Simulation summary

HfZrO4 (Pc), La on Hf's site next to interstitial H, polar orthorhombic phase, Hf and Zr in alternate (001) planes, charge +1, spin 1/2, about C1 symmetry, nucleus: H with 1 O at 0.98 Å, 1 Zr at 2.41 Å, 1 Hf at 2.47 Å and 1 La at 2.92 Å, part of the defect, 5.01 Å from the atom with the most spin | HSE06 (remark: a lower, rearranged state exists) | ¹H isotropic hyperfine coupling constant: 0.02 MHz | electron–nuclear dipolar coupling A_dip of ¹H (A∥ = A_iso + 2A_dip): 0.47 MHz | site spin magnetisation (Voronoi-cell integration): 0.000 electrons